Computed values

| formula | system | functional | remark | stable charge with the Fermi level at the VBM of 4H-SiC [e] | stable charge with the Fermi level at the CBM of 4H-SiC [e] |
|---|---|---|---|---|---|
| hydrogen at an interstitial site near the interface of nitrided SiO₂ with the polar basal faces of 4H-SiC | depth 0.2 Å in a-SiO₂ from interface 2, C-face 4H-SiC(0001̄)/nitrided SiO₂, binds to 1 N in charge state +1 and to 1 C in charge state -1 | r2SCAN | one site in one model; shallow levels aren't counted; includes a wider rearrangement of the stack; its rebonding leaves an atom further out short of a bond | 1 | -1 |